DFT (LDA) run on ZrTiAs in I4/mmm finished: density of states within about 0.4 eV of the Fermi level = 0.632 states/eV per atom
DFT (PBEsol) run on Ni2CuAl3 in P21/m, neutral O interstitial, 24-atom cell finished: density of states within about 0.4 eV of the Fermi level = 0.297 states/eV per atom